Simulation summary

| compound | system | method | remark | C_Q(¹⁷O) [MHz] | quadrupole asymmetry parameter η |
|---|---|---|---|---|---|
| low-density amorphous InGaZnO<sub>4</sub> (4.75 g/cm³) | O atom (bonded to 2 In, 1 Ga and 1 Zn; 3.63 Å from the defect) at an O vacancy (charge +2; the missing O was bonded to 3 In and 1 Ga; nearest metals In at 2.0 Å, Ga at 2.2 Å, In at 2.4 Å, In at 2.8 Å and Zn at 3.5 Å) | r²SCAN | such values missed their lab check; a learned potential made the glass; the sign means little, as η is near 1 | 2.47 | 0.98 |